| Compound | Space group | System | Theory | Remark | Result |
|---|---|---|---|---|---|
| Ir | Fm-3m | Co on Ir's site | r2SCAN | - | q_Bader(Co) 0.58 e; local magnetic moment on Co 2.00 μB; defect relaxation volume -2.4 Å^3; shortest Co-Ir interatomic distance 2.70 Å |
| clean Co(0001) | - | surface Co atom (bonded to 9 Co, and to C of the adsorbate; 0.1 Å above the adsorbate-free surface's top heavy atom; one of 5 alike) beside the adsorbed product of the step Ru(dmbd)(CO)3 → Ru(dmbd)(CO)2* + CO* (dmbd = 2,3-dimethylbutadiene), 1.19 nm⁻² coverage | r2SCAN on r2SCAN+rVV10 geometries | the product may have lower forms | Bader atomic charge q(Co) in the electronic ground state 0.09 e; Bader charge on core-ionised Co, counting the hole's positive charge -0.01 e; Co atomic spin moment (ground state) 1.60 μB; local spin moment of Co in the presence of the core hole 0.33 μB; difference between the highest and lowest initial-state Co 2p3/2 shifts of like atoms 0.05 eV |
| Si-terminated bare CoSi₂(111) surface (outermost trilayer Si-Co-Si) | - | surface Co atom (bonded to 7 Si, and to Al of the adsorbate; 0.6 Å below the adsorbate-free surface's top heavy atom; one of 3 alike) beside reacted AlEt3 (split into C2H5Al (on Co and Si) and 2 × C2H5 (on Si)), 0.91 nm⁻² coverage | r2SCAN on r2SCAN+rVV10 geometries | other products may be lower | Bader atomic charge q(Co) in the electronic ground state -1.13 e; Bader charge on core-ionised Co, counting the hole's positive charge -0.82 e; difference between the highest and lowest initial-state Co 2p3/2 shifts of like atoms 0.14 eV |
| gaseous tricarbonyl(nitrosyl)cobalt (Co(CO)3(NO)) | - | Co atom (bonded to N and 3 C), molecule in vacuo | r2SCAN on r2SCAN+rVV10 geometries | - | Bader atomic charge q(Co) in the electronic ground state 0.66 e; Bader charge on core-ionised Co, counting the hole's positive charge 0.54 e |
| orthorhombic MoN | Pnma | cobalt in an interstitial position (Coᵢ) | r2SCAN | - | q_Bader(Co) 0.28 e; local magnetic moment on Co 0.0 μB; defect relaxation volume 11.5 Å^3; shortest Co-N interatomic distance 1.80 Å |
| hexagonal TaB₂ | P6/mmm | vacancy-mediated cobalt diffusion, replacing tantalum, with a tantalum-site vacancy as its partner | r2SCAN | - | Bader charge on Co at the saddle point 0.06 e; m_Co at the TS 0.0 μB; transition-state relaxation volume 0.0 Å^3; closest Co-B contact in the saddle-point configuration 2.02 Å; closest Co-Ta contact in the saddle-point configuration 2.55 Å |
| additional cobalt atom in the amorphous CaMgSi₂O₆ matrix | - | charge state +2, averaged over the lowest-energy site in each cell | r2SCAN | a learned potential made the glass | QTAIM charge of Co 1.34 e; net magnetic moment (spin) 3 μB |
| tetragonal Ti₂CN | I4₁/amd | cobalt hopping between interstitial positions, atomically ordered alloy | r2SCAN | - | cobalt Bader net charge in the minimum-energy state 0.21 e; m_Co, lowest-energy state 0.0 μB; defect relaxation volume in the ground state 15.8 Å^3; shortest Co-C distance in the lowest-energy state 1.91 Å; shortest Co-N distance in the lowest-energy state 1.93 Å; shortest Co-Ti distance in the lowest-energy state 2.15 Å |
| single Co adatom on freestanding single-layer h-BN with an N-centred tetravacancy (central N and its three neighbours removed) | - | at its adsorption site | r2SCAN+rVV10 | - | QTAIM charge of Co 1.20 e; Hirshfeld spin population of Co, N↑ − N↓ 1.74 μB; net magnetic moment (spin) 3 μB; nearest-neighbor Co–N distance 1.73 Å |
| TiB2 | P6/mmm | Co on B's site | r2SCAN | - | q_Bader(Co) -0.97 e; local magnetic moment on Co 0.0 μB; defect relaxation volume 9.0 Å^3; shortest Co-B interatomic distance 1.87 Å; shortest Co-Ti interatomic distance 2.41 Å |
| W2C | P-31m | interstitial Co | r2SCAN | - | q_Bader(Co) -0.33 e; local magnetic moment on Co 0.0 μB; defect relaxation volume 9.0 Å^3; shortest Co-C interatomic distance 2.06 Å; shortest Co-W interatomic distance 2.39 Å |
| clean Cu(111) | - | Co atom (bonded to 7 C, and to Cu of the surface) of intact adsorbed CoCp(CO)2, 1.14 nm⁻² coverage | r2SCAN on r2SCAN+rVV10 geometries | - | Bader atomic charge q(Co) in the electronic ground state 0.55 e; Bader charge on core-ionised Co, counting the hole's positive charge 0.42 e; increase in the adsorbate's Bader electron population with the core hole (an overestimate of the charge transfer) 1.07 |
| clean Rh(111) | - | Co atom (bonded to 7 C, and to Rh of the surface) of intact adsorbed CoCp(CO)2, 1.01 nm⁻² coverage | r2SCAN on r2SCAN+rVV10 geometries | at best metastable, as a reacted form is lower | Bader atomic charge q(Co) in the electronic ground state 0.57 e; Bader charge on core-ionised Co, counting the hole's positive charge 0.43 e; increase in the adsorbate's Bader electron population with the core hole (an overestimate of the charge transfer) 1.04 |